Calculated properties

orthorhombic ZnSiN2 (Pna21, no. 33)
functional: r2SCAN meta-GGA
formation energy: -1.01 eV per atom